Computed values

When the gas-phase dissociative electron attachment e⁻ + ZnMe(OSiMe3) → Zn(OSiMe3) + CH3⁻ is calculated with ωB97M-V//ωB97X-D3(BJ) (remark: not checked against measurements), the E<sub>th</sub> (thermochemical, 0 K) is 3.25 eV.
We ran B2GP-PLYP-D3(BJ)//ωB97X-D3(BJ) on the gas-phase ion-pair formation e⁻ + Ga(EtCp)Me → Ga(EtCp)⁺ + CH3⁻ + e⁻ (remark: not checked against measurements) and found that its E<sub>th</sub> (thermochemical, 0 K) is 8.14 eV.